First-principles data

La3In3Ga [P-1], neutral Va_{La} defect (8-fold site), 28-atom simulation cell by r2SCAN+SOC -> density of states within about 0.4 eV of the Fermi energy 0.766 states/eV per atom
Ba3InSb2O9 [P-3m1] by HISS -> density of states within about 0.4 eV of the Fermi energy 0.045 states/eV per atom
Mo4Fe3 [Cmmm], neutral Mo vacancy (14-fold site), 42-atom cell by DFT-PBEsol (remark: doubtful: the cells may be in different spin or electronic states, so their differences needn't come from the stated change) -> density of states within about 0.4 eV of the Fermi energy 1.062 states/eV per atom, spin polarization P close to the Fermi level -7.25 %, net spin magnetic moment per cell 15.83 μB, largest local magnetic moment (spin contribution) 1.210 μB
HfTiMn2Cu8Ga4 [I4/mmm] by GAM -> density of states within about 0.4 eV of the Fermi energy 0.334 states/eV per atom, spin polarization P close to the Fermi level 7.19 %, largest local magnetic moment (spin contribution) 3.887 μB
Sn3Si2 [Imma], neutral Va_{Si} defect (site 2 of 2), 30-atom simulation cell by AM05 -> density of states within about 0.4 eV of the Fermi energy 0.284 states/eV per atom
PdAuSnBi [P3m1], neutral Va_{Pd} defect, 36-atom simulation cell by DFT-HSE06 -> density of states within about 0.4 eV of the Fermi energy 0.367 states/eV per atom
HfNbSn2S8, neutral Hf_{Sn} defect (site 1 of 2) in a sheet, 36-atom simulation cell by SOGGA -> density of states within about 0.4 eV of the Fermi energy 0.267 states/eV per atom
Pt6SiGe [Cm] by MS-PBEl -> density of states within about 0.4 eV of the Fermi energy 0.362 states/eV per atom
CaFeCoC2 [I-4m2], B_{C} defect, doped with 10% boron by WC -> density of states within about 0.4 eV of the Fermi energy 0.407 states/eV per atom
LuCuSi [P63/mmc] by DFT-PBEsol -> density of states within about 0.4 eV of the Fermi energy 0.393 states/eV per atom
ZnIn5Te8 [C2], neutral F interstitial, 28-atom cell by DFT-HSE06 -> density of states within about 0.4 eV of the Fermi energy 0.247 states/eV per atom
HfGe2 [C2/c] by optPBE-vdW -> density of states within about 0.4 eV of the Fermi energy 0.288 states/eV per atom
Y2Sn3Sb [I41/amd], neutral Y vacancy, 24-atom cell by HSE12s -> density of states within about 0.4 eV of the Fermi energy 0.415 states/eV per atom
Pt5Ag6 [Cm], neutral Va_{Pt} defect (next to 7 Ag and 5 Pt), 33-atom simulation cell by DFT-PBEsol -> density of states within about 0.4 eV of the Fermi energy 0.584 states/eV per atom
rock-salt TiC, Cr_{Ti} defect, doped with 12.5% chromium by MS-B86bl -> density of states within about 0.4 eV of the Fermi energy 0.297 states/eV per atom, spin polarization P close to the Fermi level 51.18 %, net spin magnetic moment per cell 1.808 μB, largest local magnetic moment (spin contribution) 1.602 μB
Y4As3Sb [Cmmm], Ge_{Sb} defect, 1 of 4 replaced by DFT-PBEsol -> density of states within about 0.4 eV of the Fermi energy 0.222 states/eV per atom